First-principles data

formula & space group & system & theory & remark & EA [eV] & measured \\
\hline
ordered Sn₀.₅Si₀.₅O₂ & P-42₁m & (100)-oriented surface, 8.9 Å film & DFT (PBE) & - & 5.97 & - \\
CsI & Fm-3m & (110) surface, 10.8 Å film & PBE+D3(BJ) & - & 1.59 & CsI (Pm-3m): electron affinity = 0.1 eV \\
wurtzite mercury telluride & - & (10-10)-oriented surface, 8.0 Å film & revPBE & - & 4.03 & HgTe (F-43m): electron affinity = 5.5 eV \\
AlAs₂Ga₂P & P3m1 & (11-20)-oriented surface, 7.9 Å film & DFT (PBEsol) & - & 4.20 & - \\
MoSeTe & Cm & atomically thin sheet, 1 layer & rev-vdW-DF2 & doubtful & 3.66 & - \\
Ga₆S₂Se₃Te & Cm & atomically thin sheet, 1 layer & DFT (LDA) & doubtful & 4.07 & - \\
SeTeW & Pm & atomically thin sheet, 1 layer & DFT (PBE) & doubtful & 4.52 & - \\
CsAsF₆ (cesium hexafluoroarsenate) & R-3 & (11-20)-oriented surface, 3.7 Å film & HSE06@PBE & - & 2.49 & - \\
ordered W₀.₅Mo₀.₅Se₁.₅Te₀.₅ & Pmc2₁ & atomically thin sheet, 1 layer & optB88-vdW & doubtful & 4.06 & - \\
cubic boron arsenide & F-43m & (110)-oriented surface, 11.8 Å film & DFT (PBE) & - & 4.86 & - \\
SSeW & P-3m1 & atomically thin sheet, 4 layers & HSE06@PBE & - & 3.32 & - \\
chloromagnesite (magnesium chloride) & - & atomically thin sheet, 2 layers & revPBE+D3(BJ) & - & 2.03 & - \\
Al₂AsGaP₂ & P3m1 & (11-20)-oriented surface, 3.9 Å film & DFT (PBEsol) & - & 3.82 & - \\
AlN₃Sc₂ & I4/mmm & (001)-oriented surface, 19.6 Å film & DFT (LDA) & - & 3.36 & - \\
delta-gallium selenide & - & atomically thin sheet, 3 layers & PBE0@PBE & - & 3.43 & GaSe (phase not stated): electron affinity = 3.35 eV \\
zinc-blende CdTe & F-43m & (110) surface, 6.9 Å film & DFT (PBE) & - & 3.57 & CdTe (cubic, F-43m): electron affinity = 4.28 eV \\
AlGaO₃ & R-3 & (0001)-oriented surface, 4.5 Å film & HSE06@PBE & - & 2.81 & - \\
ZnSnO₃ (zinc metastannate) & C2/m & (100)-oriented surface, 12.6 Å film & HSE06@PBE & - & 5.37 & - \\
alpha-lead fluoride & - & (010)-oriented surface, 7.7 Å film & DFT (PBEsol) & - & 2.26 & - \\
Sn4C3Ge & R3m & (11-20) surface, 7.5 Å film & DFT (r2SCAN) & - & 4.17 & - \\
SnPtTe4 & - & (110) film, about 11 Å thick ({100} on the underlying cubic axes) & BLYP & - & 4.47 & - \\
YN (yttrium nitride) & - & (001) thin film, about 7 Å thick & DFT (r2SCAN) & - & 2.56 & - \\
Be3HgS2Se2 & R3m & (11-20) surface, 5.5 Å film & DFT (PBEsol) & - & 4.25 & - \\
Sb4S3Se3 & Pmc21 & sheet, 1 layer & PBE0@PBE & doubtful & 3.74 & - \\
Hg₂S₂SeZn & P3m1 & (11-20)-oriented surface, 10.4 Å film & PBE+D3(BJ) & - & 4.77 & - \\
FISr & - & atomically thin sheet & PBE+D3(BJ) & - & 2.09 & - \\
BrPbS₂Sb & C2/m & (100)-oriented surface, 13.7 Å film & DFT (PBE) & - & 4.33 & - \\
ordered Ge₀.₅Si₀.₅O₂ & Cmmm & (010)-oriented surface, 15.3 Å film & MS2 & - & 5.30 & - \\
wurtzite magnesium oxide & P6₃mc & (10-10)-oriented surface, 8.6 Å film & TPSS & - & 2.44 & MgO (rocksalt, Fm-3m): electron affinity = 0.85 eV (300 K) \\
ZnO (zinc oxide) & F-43m & (110)-oriented surface, 8.0 Å film & DFT (r2SCAN) & - & 4.46 & ZnO (P63mc): electron affinity = 4.2 eV (approximate value) \\
Pb4TeSSe2 & P4mm & (110) surface, 6.1 Å film & DFT (PBEsol) & - & 3.34 & - \\
ordered Hf₀.₅Zr₀.₅S₂ & P2₁/m & atomically thin sheet, 1 layer & PBE+D3(BJ) & - & 5.24 & - \\